1T-SiTe2, +3% uniaxial strain along [11-20], other dimensions held by HSE06+D3(BJ) => theoretical energy band gap 0.00 eV
C12H14Ru [P212121], at 4.5 GPa by MS1 => theoretical energy band gap 3.27 eV
La5AuS8 [I-4] by DFT-PBEsol => theoretical energy band gap 0.85 eV
AgCuIn2 [P-6m2], on the lattice of PdCuIn2 by HISS => theoretical energy band gap 0.00 eV